DFT results

According to DFT-PBEsol, nickel in Fm3̄m, cubic (under (111)[1̄1̄2] shear, all other stress components relaxed) (remark: past the first instability in PBEsol) has a min. Ni-Ni distance at max. stress (neighbors defined at zero strain) of 2.3 angstrom and a d_max(Ni–Ni) at peak stress over the neighbour pairs of the undeformed lattice of 2.70 angstrom.